{"compound": "Fd3̄m LaRh₂(110)/I4̄2d AgInTe₂(110) interface", "method": "r²SCAN+rVV10", "remark": "this method failed a lab check: work of separation", "interface separation energy [J/m2]": 2.01}
{"compound": "Fd-3m SrPd2(111) on Fm-3m Ir(111)", "method": "r²SCAN+rVV10", "interface separation energy [J/m2]": 2.95, "shortest interatomic distance across the interface [Å]": 2.72, "contact potential difference Φ(film) − Φ(substrate) [eV]": -2.66}
{"compound": "interface between W(110) and zircon-type YVO₄(110)", "method": "r²SCAN+rVV10", "remark": "this method failed a lab check: a work of adhesion's change between two substrates", "work of interfacial separation per unit area [J/m2]": 1.69, "work of adhesion (limited to the metal's work of cohesion) [J/m2]": 1.69, "equilibrium contact angle [degrees]": 125}
{"compound": "Fd3̄m MgAl₂O₄(111)/C2/c SnNb₂O₆(100) interface", "method": "r²SCAN+rVV10", "interface separation energy [J/m2]": 2.57, "shortest interatomic distance across the interface [Å]": 1.72, "interfacial dipole shift [eV]": -2.30}
{"compound": "Cmcm HfSi₂(010)/C2/m Ni₃Sn₄(100) interface", "method": "r²SCAN+rVV10", "interface separation energy [J/m2]": 2.96, "shortest interatomic distance across the interface [Å]": 2.18, "contact potential difference Φ(film) − Φ(substrate) [eV]": 0.00}
{"compound": "P6̄m2 NbN(101̄0)/Fm3̄m HfB₁₂(110) interface", "method": "r²SCAN+rVV10", "interface separation energy [J/m2]": 3.47, "shortest interatomic distance across the interface [Å]": 1.49, "contact potential difference Φ(film) − Φ(substrate) [eV]": 0.70}
{"compound": "P6̄m2 NbN(101̄0)/Pnma BaH₂(001) interface", "method": "r²SCAN+rVV10", "remark": "this method failed a lab check: work of separation", "interface separation energy [J/m2]": 0.76}
{"compound": "P6₃/mmc CrSb(0001)/R3̄m RbLuSe₂(0001) interface", "method": "r²SCAN+rVV10", "remark": "this method failed a lab check: work of separation", "interface separation energy [J/m2]": 0.43}
{"compound": "Fm3̄m YN(100)/F4̄3m CdS(110) interface", "method": "r²SCAN+rVV10", "interface separation energy [J/m2]": 0.73, "shortest interatomic distance across the interface [Å]": 2.31, "interfacial dipole shift [eV]": -1.61}
{"compound": "P4/nmm HfSiS(001)/R3̄ ZnGeO₃(0001) interface", "method": "r²SCAN+rVV10", "remark": "this method failed a lab check: work of separation", "interface separation energy [J/m2]": 0.51}
{"compound": "Fm3̄m Co₂MnSi(110)/P4̄m2 InGaP₂(100) [zincblende (110)] interface", "method": "r²SCAN+rVV10", "remark": "this method failed a lab check: work of separation", "interface separation energy [J/m2]": 2.54}
{"compound": "Pnma MoO₃(100)/P2₁/m HfSe₃(001) interface", "method": "r²SCAN+rVV10", "interface separation energy [J/m2]": 0.28, "shortest interatomic distance across the interface [Å]": 3.24, "interfacial dipole shift [eV]": 1.35}
{"compound": "Cmcm TiSi₂(021)/F4̄3m CdSe(110) interface", "method": "r²SCAN+rVV10", "remark": "this method failed a lab check: work of separation", "interface separation energy [J/m2]": 0.80}
{"compound": "interface between Os(0001) and tungsten carbide-type MoC(101̄0)", "method": "r²SCAN+rVV10", "work of interfacial separation per unit area [J/m2]": 5.37, "work of adhesion (limited to the metal's work of cohesion) [J/m2]": 5.37, "equilibrium contact angle [degrees]": 62, "vertical distance across the interface [Å]": 1.53}
{"compound": "P4/mcc NbTe₄(100)/R3̄m AgScO₂(112̄0) interface", "method": "r²SCAN+rVV10", "remark": "this method failed a lab check: work of separation", "interface separation energy [J/m2]": 0.60}
{"compound": "R3̄m RbHoO₂(101̄4)/Ia3̄ Lu₂O₃(110) interface", "method": "r²SCAN+rVV10", "interface separation energy [J/m2]": 1.43, "shortest interatomic distance across the interface [Å]": 2.17, "interfacial dipole shift [eV]": -1.44}
{"compound": "I4mm Pb₂ZrTiO₆(110) [perovskite (100)]/R3̄m Cs₂O(101̄4) interface", "method": "r²SCAN+rVV10", "interface separation energy [J/m2]": 1.93, "shortest interatomic distance across the interface [Å]": 1.79, "interfacial dipole shift [eV]": 3.31}
{"compound": "Pca2₁ ZrO₂(100)/Pbca HfO₂(010) interface", "method": "r²SCAN+rVV10", "interface separation energy [J/m2]": 3.64, "shortest interatomic distance across the interface [Å]": 2.01, "interfacial dipole shift [eV]": 0.24}
{"compound": "P4/nmm CaHI(001) on R-3m Ba3V2O8(01-12)", "method": "r²SCAN+rVV10", "interface separation energy [J/m2]": 0.25, "shortest interatomic distance across the interface [Å]": 3.21, "interfacial dipole shift [eV]": 0.19}
{"compound": "Fm-3m Au(111) on P63/mmc Li3As(0001)", "method": "r²SCAN+rVV10", "remark": "this method failed a lab check: work of separation", "interface separation energy [J/m2]": 1.11}
{"compound": "C2/c Al₂Ge₂O₇(100)/Pnma SrCaSi(001) interface", "method": "r²SCAN+rVV10", "interface separation energy [J/m2]": 2.07, "shortest interatomic distance across the interface [Å]": 2.21, "interfacial dipole shift [eV]": 1.63}
{"compound": "P6₃/mmc Sc₂O₂S(0001)/4H SiC(0001)A interface", "method": "r²SCAN+rVV10", "interface separation energy [J/m2]": 3.94, "shortest interatomic distance across the interface [Å]": 1.71, "interfacial dipole shift [eV]": 0.04}
{"compound": "Co(0001) on Pt2Si(101) (ThH2 structure)", "method": "r²SCAN+rVV10", "work of interfacial separation per unit area [J/m2]": 3.21, "work of adhesion (limited to the metal's work of cohesion) [J/m2]": 3.21, "equilibrium contact angle [degrees]": 75, "vertical distance across the interface [Å]": 2.09}
{"compound": "interface between Sn(100) and TiO₂(101) (rutile type)", "method": "r²SCAN+rVV10", "remark": "this method failed a lab check: a work of adhesion's change between two substrates", "work of interfacial separation per unit area [J/m2]": 0.49, "work of adhesion (limited to the metal's work of cohesion) [J/m2]": 0.49, "equilibrium contact angle [degrees]": 100}